When a surface Ru atom (bonded to 9 Ru, and to Cl of the adsorbate; level with the adsorbate-free surface's top heavy atom; one of 4 alike) beside reacted SiMe2Cl2 (split into C2H6ClSi (on Ru) and Cl (on Ru)) on bare Ru(0001) surface (adsorbed at an areal density of 0.99/nm²) is calculated with r²SCAN+rVV10 (remark: other products may be lower), the shortest Ru–Ru bond length is 2.58 Å, the longest Ru–Ru bond is 2.76 Å and the surface–adsorbate Ru–Cl bond length is 2.49 Å.